crystal & symmetry & case & functional & remark & result \\
\hline
baddeleyite-type HfO$_2$ & - & Mo incorporated on the Hf sublattice, net magnetization 0 μB (q = +2), 1 μB (q = +1) & HSE06 & such values missed their lab check & reorganisation energy λ for q = +2, starting at the q = +1 equilibrium geometry 0.90 eV; Huang-Rhys parameter for charge state +2, from the relaxed geometry of charge state +1 18; accepting-mode phonon energy ħΩ for charge state +2, along the +2/+1 configuration coordinate 42 meV; reorganisation energy λ for q = +1, starting at the q = +2 equilibrium geometry 0.97 eV; Huang-Rhys parameter for charge state +1, from the relaxed geometry of charge state +2 20; accepting-mode phonon energy ħΩ for charge state +1, along the +2/+1 configuration coordinate 42 meV \\
α-cristobalite SiO2(101) with 4.9 single silanols per nm² & - & Hf atom (in C2H7HfO2; bonded to H and 2 O, and to 2 O of the surface) of the adsorbed product of the step O-Hf(OMe)3* → O-HfH(OMe)2* + H2C=O (earlier: Hf(OMe)4 monomer binds at O-H and loses OMe as MeOH), coverage 0.61 per nm² & r²SCAN ΔSCF on r²SCAN+rVV10 geometries & its lab check passed, but had no case like this; its calibration, in a metal, may not carry over; the product may have lower forms; less sure for a transition metal in a compound & Hf 4f7/2 binding energy (referenced to the vacuum level of the adsorbate-free surface, calibrated to one measured line) 22.30 eV \\
polar orthorhombic (Pca21) ZrO2 with Ca on 3.12% of the cation sites, compensating vacancies on 1.56% of the O sites and uncompensated vacancies on 1.56% of the O sites & - & stress-free, one quasi-random Zr31CaO62 cell, uniform polarization reversal with oxygen crossing the cation planes, through Pbcm & r2SCAN & the same calculation in r2SCAN+rVV10 missed its lab check; real films switch at far lower fields & intrinsic E$_c$ from the steepest slope of the path (forward) 14.7 MV/cm; intrinsic switching field from the maximum slope of the energy path, backward 14.6 MV/cm \\
intermediate of the gas-phase reaction SiCl3(CH2CH2CH3) + Si(NH2)4 → SiCl2(NH2)(CH2CH2CH3) + SiCl(NH2)3 & - & singlet, whose only reacting bonds are the old Si-N and the new Si-N, off the path; second reactant: a molecular model of an amino group; surface modeled: silicon nitride & ωB97X-D3(BJ) & - & Si-Cl internuclear distance for the bond broken in going from reactants to products 3.89 Å; Si-Cl MBO (bond broken on reaction) 0.00; Si-N internuclear distance for the bond broken in going from reactants to products 1.84 Å; Si-N MBO (bond broken on reaction) 0.81; Si–N distance (bond formed in the reaction) 1.78 Å; MBO of the Si–N bond that forms in the reaction 1.00 \\
aqueous cleavage of the Si-H bond of SiH(SiH3)2-H (a cluster model of silicon) by water (helped by F⁻) & - & plus 3 explicit H2O, etchant conc. 1 M, proceeding associatively & LC-ωPBE-D3(BJ)/SMD//B3LYP-D4 & this method missed its lab check; the change with temperature is unreliable & log10 of the Eyring rate constant per bond (s⁻¹) at 80 °C and 1 M etchant -5.7 \\
reactant-side complex along the gas-phase abstraction path from BBr$_3$ + SiCl$_3$ to BBr$_2$ + SiBrCl$_3$ & - & multiplicity: doublet & ωB97X-D3(BJ) & - & B-Br internuclear distance for the bond broken in going from reactants to products 1.94 Å; B-Br MBO (bond broken on reaction) 1.24; Si–Br distance (bond formed in the reaction) 3.14 Å; MBO of the Si–Br bond that forms in the reaction 0.11 \\
lone Mo adatom on the Ag-alloyed Ru(0001) surface, with Ag in 25% of top-layer sites & - & - & r²SCAN+rVV10 & not checked against measurements; the slab's magnetism may be an artefact; the added element's arrangement is assumed & adatom–substrate atom exchange barrier 2.113 eV \\
amorphous InGaZnO4 & - & O atom (bonded to 1 In and 3 Zn; to 2 In and 1 Zn without the defect; 3.42 Å from the defect) at interstitial H (charge -1; as a hydroxyl; nearest metals Ga at 2.5 Å, Zn at 2.7 Å, In at 3.0 Å, In at 3.2 Å and Zn at 3.6 Å) & LAK on r²SCAN geometries & such values missed their lab check; a learned potential made the glass; metals trap two of the electrons, and in HSE06 such forms are almost never as stable as charge +1; includes a lasting rearrangement of the glass & ¹⁷O quadrupolar coupling constant C_Q -1.80 MHz \\
a-HfO$_2$/a-InGa$_3$Zn$_2$O$_8$ stack & - & Zn atom (bonded to 4 O at 1.99 to 2.02 Å; 1.0 Å into the amorphous InGa3Zn2O8 from the interface) in a stack & HSE06 & one small model of the interface & ground-state Zn partial charge from intrinsic atomic orbitals 1.48 e \\
a Si dangling bond (backed by two Ge and one O) near the interface of HfO2/SiO2 on Si0.75Ge0.25(001) strained to Si & - & 0.4 Å into the Si0.75Ge0.25 from interface 4, the lower (001) face of Si0.75Ge0.25 against SiO2, total charge +1, reaction: Si-H → bare Si + H in a nearby bond & HSE06 + transition-state theory with a kT/h prefactor & one path at one site in one model; this method missed its lab check & log10 k$_r$ (s⁻¹, ZPE-corrected, T = 125 °C) 1.3; log10 k$_r$ (s⁻¹, ZPE-corrected, T = 400 °C) 6.3 \\
polar orthorhombic (Pca21) ZrO2 with N on 1.56% of the anion sites and F on 1.56% of the anion sites & - & stress-free, Zr32O62NF cell & PBEsol & - & orientationally averaged static dielectric constant, clamped cell 26.1; static dielectric constant along the long a axis at fixed strain 22.6; ε$_b$ at fixed strain (static) 28.2; ε$_{cc}$(0) at fixed strain, c being the polar axis 27.4 \\
Ag & Fm-3m & unsupported nanowire of diameter 0.78 nm with its axis along [110], made, longitudinal transport at 300 K, 8 atoms per period & PBEsol on rescaled r²SCAN geometries & not checked against measurements & ballistic Landauer conductance 5.98 G₀; Sharvin conductance per unit cross section G$_{Sh}$/A 0.998 ×10¹⁵ S/m²; ballistic conductance per area normalized to the bulk value 1.08; σ/σ$_{bulk}$ (same constant τ) 1.03 \\
SiFI2 adsorbed on CsCl-type RuSi(110) with Ru/Si termination & - & - & r²SCAN+rVV10//rev-vdW-DF2 & the same calculation in rev-vdW-DF2 missed its lab check & E$_{form}$ using HF, SiH$_4$, HI and H$_2$ gases as references -4.94 eV \\
RhAl & Pm-3m & Rh vacancy & r²SCAN + dilute-defect thermodynamics & this method missed its lab check on diffusion in compounds & effective formation energy at 300 °C in the stoichiometric crystal 0.84 eV; effective formation energy at 300 °C with 0.2 at.% excess Al 0.00 eV; effective formation energy at 300 °C with 0.2 at.% excess Rh 1.69 eV \\
one Ar atom on free-standing monolayer h-BN with a ten-atom hole (two fused rings) whose 8 rim atoms each carry one H & - & at the saddle point for crossing the sheet, with one of the relaxed defect's two inequivalent sides defined as upper & r²SCAN+rVV10 & - & theoretical Γ–Γ electronic gap with 94 membrane atoms per supercell 4.91 eV \\
zinc blende GaP & - & O at an interstitial site, neutral point defects, number density 1·10²⁰ cm⁻³ & PBEsol (partly with r²SCAN force constants) + T-matrix and Boltzmann transport & the same calculation in r2SCAN missed its lab check; rough, as an atom is too loosely held to be harmonic & lattice thermal conductivity (T = 300 K, boundary mean free path Λ$_b$ = 20 nm) 6.74 W/(m·K); lattice thermal conductivity (T = 300 K, boundary mean free path Λ$_b$ = 100 nm) 15.1 W/(m·K); lattice thermal conductivity (T = 300 K, boundary mean free path Λ$_b$ = 1000 nm) 31.3 W/(m·K) \\
aqueous-phase conversion of [TaO(OH)$_3$(H$_2$O)$_2$] to [TaCl(OH)$_4$(H$_2$O)] with uptake of Cl⁻ and H⁺ and release of H$_2$O & - & - & PBE0-D3(BJ)/SMD//B3LYP-D4 with no outer waters and a literature proton hydration energy & not checked against measurements, and ωB97M-V/SMD's mean absolute error on binding constants is 8.1 log units & common logarithm of the reaction equilibrium constant at 25 °C 10.5 \\
Hf$_{0.5}$Zr$_{0.5}$O$_2$ in space group Pca2₁ (No. 29) & - & (101) film, equibiaxial strain 0%, one SQS realization, cell contents Hf$_{16}$Zr$_{16}$O$_{64}$ & r²SCAN+rVV10 & - & average Bader charge of Hf 2.73 e; average Bader charge of Zr 2.69 e; average Bader charge of O -1.36 e \\
MeSH adsorbed on amorphous Si2N2O with 1.7 NH2, 3.4 OH and 3.4 NH per nm² & - & associative (non-dissociative) adsorption at 0.85 nm⁻² & r²SCAN+rVV10 & not checked against measurements; one small patch, and a learned potential made the glass; the surface is metastable, as it has a lower form & adsorption energy, negative when adsorption is favourable -0.55 eV \\
gaseous RhCp(CO)(SMe2) & - & name: carbonyl(cyclopentadienyl)(dimethyl sulfide)rhodium & binary-encounter-Bethe (BEB) theory on Hartree-Fock orbitals with an ωB97M-V threshold & not checked against measurements; Hartree-Fock's electronic state may differ from DFT's & 8 eV total electron ionisation (EI) cross-section 0.397 Å²; 10 eV total electron ionisation (EI) cross-section 1.20 Å²; 12 eV total electron ionisation (EI) cross-section 2.58 Å²; 15 eV total electron ionisation (EI) cross-section 5.06 Å²; 20 eV total electron ionisation (EI) cross-section 10.5 Å²; 30 eV total electron ionisation (EI) cross-section 19.1 Å² \\
a-In–Ga–Zn–O with cation ratio In:Ga:Zn = 1:1:2 & - & O atom (bonded to 1 In, 1 Ga and 2 Zn at 1.85 to 2.27 Å), melt-quench model no. 2, without defects & LAK on r²SCAN geometries & such values missed their lab check; a learned potential made the glass & ¹⁷O quadrupolar coupling constant C_Q 2.96 MHz \\
otherwise H-covered Si(001)-2×1 with rebonded SB steps & - & reaction SiH3CH3(g) → SiH2CH3* + H* (dissociative adsorption) at the two atoms of the upper terrace's last dimer (bare Si and bare Si), 4.73 nm² cell & rev-vdW-DF2//r²SCAN+rVV10 & not checked against measurements & adsorption energy prior to reaction, negative for binding -0.33 eV; energy of the product relative to the separated reactants -2.11 eV \\
sapphire (Al$_2$O$_3$) & - & vacancy–C defect pair ($\mathrm{V_{O}}$–$\mathrm{C_{O}}$), charge +1, spin 1/2, about C1 symmetry, nucleus: O with 4 Al at 1.86 to 1.98 Å, 2.79 Å from the atom with the most spin & HSE06 & - & ¹⁷O A-tensor eigenvalue of smallest magnitude -18.0 MHz; ¹⁷O principal hyperfine coupling constant (middle by magnitude) -18.0 MHz; ¹⁷O HFC principal value A$_{ii}$ (greatest in magnitude) -33.4 MHz; core-polarization contribution to the ¹⁷O isotropic hyperfine coupling constant 3.68 MHz \\
gaseous WEtCl5 & - & name: pentachloro(ethyl)tungsten & ωB97M-V//ωB97X-D3(BJ) & - & Cl(3p) character of the hole left by vertical ionisation 54 %; C(2p) character of the hole left by vertical ionisation 24 %; W(5d) character of the hole left by vertical ionisation 13 %; H(1s) character of the hole left by vertical ionisation 6 %; √⟨r²⟩ of the orbital emptied upon vertical ionization 2.1 Å \\